Simulation summary

r²SCAN+rVV10 run on KNa₂CuO₂ (space group I4mm) finished: volume = 16.5 Å³ per atom
r²SCAN+rVV10 run on RbCd2Bi2 (space group I4/mmm) finished: volume = 32.8 Å³ per atom
DFT-r2SCAN run on alpha-ZnP2O6 (space group C2/c) (remark: without LO-TO splitting) finished: highest zone-center phonon = 1260 cm⁻¹
DFT-r2SCAN run on LiLaTi₂O₆ (space group C2/m) finished: volume = 13.0 Å³ per atom
DFT-r2SCAN run on LiCuAs₂ (space group P2₁/c) finished: formation energy = -0.20 eV per atom
r²SCAN+rVV10 run on InSCl (space group P21/m) finished: electron effective mass = 0.32 electron masses
r²SCAN+rVV10 run on SrGeSeS (space group Pmc21) finished: density = 4.64 g/cm³, energy above competing phases = 21 meV/atom, cohesive energy = 4.32 eV/atom
r²SCAN+D4 run on ordered W₀.₅Mo₀.₅S₂ (space group P-6m2) finished: formation energy = -0.96 eV per atom
Boltzmann equation in r²SCAN+rVV10 run on CsPtI₅ (space group C2/m), temperature: 300 finished: mean lattice thermal conductivity at 300 K by the Boltzmann equation in r2SCAN = 0.35 W/(m K)
DFT-r2SCAN run on FeTe (ferrous telluride) (space group Amm2) finished: formation energy = 0.06 eV per atom
PBEsol, fully quasi-harmonic run on Mg₃CuAl₃Si₂ (space group P-62m) finished: mean linear thermal expansion at 300 K in the full quasi-harmonic approximation by PBEsol = 17.2 10⁻⁶/K
DFT-r2SCAN run on SrAs₂O₆ (space group P-31m) finished: calculated least direct gap = 4.68 eV
DFT-HSE06 run on β-diarsenic tritelluride (space group R-3m) finished: calculated least direct gap = 0.60 eV; vs expt.: As2Te3 (C2/m): band gap = 1.0 eV (298 K)
DFT-r2SCAN run on Y₃Ge₄ (space group Cmcm) finished: formation energy = -0.87 eV per atom
DFT-HSE06 run on Sr₂(SeO₃)(TeO₃) (space group P2₁/m) finished: calculated least direct gap = 4.10 eV
r²SCAN+rVV10 run on Tl₄TiS₄ (space group P-1) finished: formation energy = -0.82 eV per atom
derived from r²SCAN+U and from harmonic phonons (PBEsol) run on CoGeF6 (space group R-3) finished: harmonic heat capacity per volume at 298 K by PBEsol = 2.86 MJ/(m³·K)
Boltzmann equation in PET-MAD (on a structure that the potential relaxed and DFT didn't) run on Na₂AuP (space group Cmcm), temperature: 300 finished: mean lattice thermal conductivity at 300 K by the Boltzmann equation in a learned potential = 1.20 W/(m K), lattice thermal conductivity in its best direction at 300 K by the Boltzmann equation in a learned potential = 1.30 W/(m K), lattice thermal conductivity in its worst direction at 300 K by the Boltzmann equation in a learned potential = 1.20 W/(m K), ratio of the best direction's lattice thermal conductivity to the worst's at 300 K by the Boltzmann equation in a learned potential = 1.08, mean lattice thermal conductivity with one isotope of each element at 300 K by the Boltzmann equation in a learned potential = 1.20 W/(m K), mean width of the phonons, as a share of their frequency, at 300 K by the Boltzmann equation in a learned potential = 5.5 %
DFT-r2SCAN run on rhombohedral sodium hexafluoroarsenate(V) (space group R-3) finished: density = 3.24 g/cm³, energy above competing phases = -184 meV/atom, cohesive energy = 3.74 eV/atom
DFT-r2SCAN run on LuTaO₄ (lutetium orthotantalate) (space group I4₁/amd) finished: formation energy = -3.37 eV per atom
DFT-PBEsol run on ScZrGe (space group P4/nmm) finished: density = 5.96 g/cm³, states at Fermi level = 0.63 per eV per atom
DFT-r2SCAN run on WMoSe4 (space group Pmma) finished: volume = 21.8 Å³ per atom
r²SCAN+rVV10 run on CaAgSb (space group Pnma) finished: magnetic moment = 0.00 μB per atom
DFT-HSE06 run on LuHI₂ (space group R3m) finished: calculated band gap = 3.73 eV
r²SCAN, from the optical spectrum run on NaAu₄Hg (space group F-43m), wavelength: 633, thickness: 10 finished: plasma energy of the free electrons = 4.35 eV
r²SCAN+rVV10, averaged at 300 K run on Tl₂CaSe₂ (space group R-3m) finished: mean hole mass = 0.30 mₑ
DFT-HSE06 run on Ba₂P₂Se₆ (barium hexaselenodiphosphate(IV)) (space group P2₁/c) finished: calculated least direct gap = 3.23 eV
rev-vdW-DF2 run on SbI (antimony monoiodide) (space group C2/m) finished: formation energy = -0.19 eV per atom
DFT-HSE06 run on Pb₄Bi₂O₇ (space group C2/m) finished: calculated band gap = 2.29 eV
DFT-r2SCAN run on NiH (space group P63mc) finished: magnetic moment = 0.00 μB per atom
DFT-PBEsol run on Pt4SiH2 (space group Cmmm) finished: volume = 11.6 Å³ per atom
DFT-r2SCAN run on Sr₂Mg₂CuP₃ (space group P6₃/mmc) finished: density = 3.56 g/cm³, energy above competing phases = 10 meV/atom, cohesive energy = 3.70 eV/atom